| compound | case | functional | remark | isotropic ⁶⁹Ga hyperfine coupling a [MHz] | axial ⁶⁹Ga hyperfine coupling b (A∥ = a + 2b) [MHz] |
|---|---|---|---|---|---|
| wurtzite gallium nitride | complex formed by gallium-site silicon and a gallium-site vacancy (Si_{Ga}–V_{Ga}), charge 0, spin 1, about C1 symmetry, nucleus: Ga with 4 N at 1.93 to 1.95 Å, 3.89 Å from the atom with the most spin, mean of 2 alike | PBEsol on HSE06 geometries | the ground state is unsure; the isotropic part lacks core polarization | -41.1 | 0.73 |